{"formula": "AlSbO3", "sg": "R-3, No. 148", "xc": "r2SCAN+rVV10", "total magnetic moment per atom [Bohr magnetons per atom]": 0.0}
{"formula": "P-gold monobromide", "xc": "r2SCAN+rVV10", "total magnetic moment per atom [Bohr magnetons per atom]": 0.0}
{"formula": "γ-Ga", "sg": "Cmcm", "xc": "DFT (r2SCAN)", "enthalpy of formation [eV atom⁻¹]": 0.1}
{"formula": "half-Heusler MnNiSb", "sg": "F-43m", "case": "transition: Curie", "xc": "r2SCAN linear response", "Curie temperature T_C in the mean-field approximation (linear-response method) [K]": 1208, "Weiss constant θ from linear-response J_ij [K]": 1208, "magnon band width W_mag (linear-response method) [meV]": 199, "linear-response spin-wave stiffness constant [meV Å²]": 333, "lab value": "Curie-Weiss temperature 910 K"}
{"formula": "Mg3Cr2Tc3O12", "sg": "R3, No. 146", "xc": "r2SCAN+U", "density ρ [g/cc]": 5.30, "E_compound − E_competing phases [meV atom⁻¹]": 38}
{"formula": "U3Fe4Ge4", "sg": "Immm", "xc": "DFT (PBE)", "density ρ [g/cc]": 11.16, "E_compound − E_competing phases [meV atom⁻¹]": 87, "atomization energy per atom [eV atom⁻¹]": 5.11, "N(E_F) [per eV per atom]": 1.50}
{"formula": "CsScI3", "sg": "P63/mmc", "xc": "DFT (r2SCAN)", "enthalpy of formation [eV atom⁻¹]": -1.5}
{"formula": "manganese(IV) oxide", "sg": "I4_1/amd, No. 141", "xc": "r2SCANh", "calculated lowest direct bandgap [eV]": 2.03, "density ρ [g/cc]": 4.81, "lab value": "MnO2 (β, P42/mnm): band gap 0.26 eV, density 5.03 g/cm³"}
{"formula": "Ba2Sr2Hg3O7", "sg": "R-3m, No. 166", "xc": "DFT (r2SCAN)", "enthalpy of formation [eV atom⁻¹]": -1.9}
{"formula": "LiCuO2", "sg": "P21/c", "xc": "DFT (r2SCAN)", "atomic volume [Å³ per atom]": 9}
{"formula": "Bi2O2(SeO3)", "sg": "Cm, No. 8", "xc": "r2SCAN+rVV10", "density ρ [g/cc]": 8.12, "E_compound − E_competing phases [meV atom⁻¹]": 43, "atomization energy per atom [eV atom⁻¹]": 3.97}
{"formula": "LuOsB2", "sg": "Pnma, No. 62", "xc": "DFT (r2SCAN)", "density ρ [g/cc]": 13.50, "E_compound − E_competing phases [meV atom⁻¹]": -4, "atomization energy per atom [eV atom⁻¹]": 6.89, "N(E_F) [per eV per atom]": 0.34}
{"formula": "Li3Al", "sg": "Fm-3m, No. 225", "xc": "DFT (PBE)", "density ρ [g/cc]": 1.18, "E_compound − E_competing phases [meV atom⁻¹]": 40, "atomization energy per atom [eV atom⁻¹]": 2.15, "N(E_F) [per eV per atom]": 0.41}
{"formula": "Rb2K2O(O2)", "sg": "Cmmm, No. 65", "xc": "DFT (r2SCAN)", "atomic volume [Å³ per atom]": 26}
{"formula": "vanadia", "sg": "I2_13, No. 199", "xc": "DFT (r2SCAN)", "enthalpy of formation [eV atom⁻¹]": -2.4, "lab value": "V2O5 (Pmmn): formation enthalpy -1600 kJ/mol (298 K)"}
{"formula": "Cd3O2Cl2", "sg": "P2_1/c, No. 14", "xc": "DFT (r2SCAN)", "bulk elastic modulus [GPa]": 75}
{"formula": "Rb4Cr2I7Br2", "sg": "Pm", "xc": "r2SCAN+U", "calculated lowest direct bandgap [eV]": 0.90}
{"formula": "NH4H2PO2", "sg": "Cmme", "xc": "DFT (PBE)", "total magnetic moment per atom [Bohr magnetons per atom]": 0.0}
{"formula": "Ag2SnTe2", "sg": "P-3m1, No. 164", "xc": "r2SCAN+rVV10", "calculated lowest direct bandgap [eV]": 0.86}
{"formula": "Ac2Pt2In", "sg": "C2/c, No. 15", "xc": "DFT (r2SCAN)", "total magnetic moment per atom [Bohr magnetons per atom]": 0.0}
{"formula": "Hf3Ga2", "sg": "P4/mbm, No. 127", "xc": "DFT (r2SCAN)", "total magnetic moment per atom [Bohr magnetons per atom]": 0.1}
{"formula": "LiTaPt2", "sg": "C2/m, No. 12", "xc": "DFT (r2SCAN)", "bulk elastic modulus [GPa]": 111}
{"formula": "TaV2C2", "sg": "Cmcm, No. 63", "xc": "DFT (r2SCAN)", "atomic volume [Å³ per atom]": 11}
{"formula": "CsAuCl4", "sg": "C2/c", "xc": "an optimally tuned hybrid (PBE-based)", "tuned short-range Hartree–Fock exchange fraction [%]": 39.7, "spread of the Wannier function used for tuning [Å²]": 2.08}
{"formula": "Mn6Pt9Cu2Ga2", "sg": "P4mm", "xc": "DFT (r2SCAN)", "total magnetic moment per atom [Bohr magnetons per atom]": 0.0}
{"formula": "KPt3PbS2", "sg": "R-3m, No. 166", "xc": "r2SCAN+rVV10", "enthalpy of formation [eV atom⁻¹]": -0.5}
{"formula": "Li4Ag2Sb4S9", "sg": "C2/m, No. 12", "xc": "DFT (r2SCAN)", "atomic volume [Å³ per atom]": 23}
{"formula": "H3Br4O2Cl", "sg": "P1, No. 1", "xc": "DFT (r2SCAN)", "hole DOS mass [mₑ]": 4.50, "VB1–VB2 splitting at the VBM [eV]": 0.26, "minimum splitting between the top two valence bands near the VBM [eV]": 0.15}
{"formula": "NaLi(BF4)2", "sg": "R32, No. 155", "xc": "hybrid DFT (HSE06)", "atomic volume [Å³ per atom]": 11}
{"formula": "Ca2MnAlAsO3", "sg": "P4/nmm", "xc": "DFT (r2SCAN)", "density ρ [g/cc]": 4.31, "E_compound − E_competing phases [meV atom⁻¹]": 26, "atomization energy per atom [eV atom⁻¹]": 5.32}
{"formula": "IrBe", "sg": "Pm-3m, No. 221", "xc": "DFT (PBE)", "total magnetic moment per atom [Bohr magnetons per atom]": 0.0}
{"formula": "Li47N11Te7", "sg": "Cm", "xc": "DFT (r2SCAN)", "atomic volume [Å³ per atom]": 13}